Ir₅Sc₂B₂Si (P4/mbm, no. 127), neutral Sc on the Ir site (ScIr) (4-fold site), 40-atom supercell | r2SCAN | electronic density of states near the Fermi level (within about 0.4 eV) 0.253 states/eV per atom
famatinite-type Cu₃AsSe₄ | BLYP | electronic density of states near the Fermi level (within about 0.4 eV) 0.398 states/eV per atom
CuZrGe₂ (P4/nmm, no. 129) | HSEsol | electronic density of states near the Fermi level (within about 0.4 eV) 0.307 states/eV per atom
La2FeMoCu2Al10 (C2) | HSE06 | electronic density of states near the Fermi level (within about 0.4 eV) 0.332 states/eV per atom | degree of spin polarisation around E_F -5.98 %
RuCu2Al3 (P4/mmm), neutral C interstitial, 24-atom cell | r2SCAN+SOC | electronic density of states near the Fermi level (within about 0.4 eV) 0.212 states/eV per atom
FeCo3Ni8 (P-31m) | r2SCAN | electronic density of states near the Fermi level (within about 0.4 eV) 0.935 states/eV per atom | degree of spin polarisation around E_F -67.89 % | largest single-site spin moment (m_max) 3.102 μ_B
Ga₃AuBa₂Ge₄ (P4̄m2, no. 115) | HSE06 | electronic density of states near the Fermi level (within about 0.4 eV) 0.275 states/eV per atom
NbTaN₂ (P3m1, no. 156), Ti dopant on a Nb site (TiNb) (site 4 of 4), 25% Ti doping | HSE06 | electronic density of states near the Fermi level (within about 0.4 eV) 0.171 states/eV per atom
Ru₂Ca₂O₇ (I4₁/amd, no. 141), Pd dopant on a Ru site (PdRu), site fraction 1/8 | PBEsol | electronic density of states near the Fermi level (within about 0.4 eV) 0.632 states/eV per atom
La2ScTe2S2 (I4/mmm), neutral N interstitial, 35-atom cell | r2SCAN | electronic density of states near the Fermi level (within about 0.4 eV) 0.442 states/eV per atom
Ba5Pd2Bi (Fmmm), neutral Pd interstitial, 32-atom cell | r2SCAN+SOC | electronic density of states near the Fermi level (within about 0.4 eV) 0.750 states/eV per atom
TiZrN₂ (I4₁/amd, no. 141), neutral Ti on the Zr site (TiZr), 32-atom supercell | r2SCAN+SOC | electronic density of states near the Fermi level (within about 0.4 eV) 0.430 states/eV per atom